Crystal; Space group; Theory; Result
NiSbO4; Imma; r2SCAN+U; "effective DOS Nv (T = 300 K) 3.7e+19 per cm³; energy offset ΔE to the next same-spin valence band 0.05 eV; energy separation between the spin-up and spin-down valence-band maxima 0.65 eV"
La2AuTe; R-3m; r2SCAN+rVV10; ΔEf -1.27 eV per atom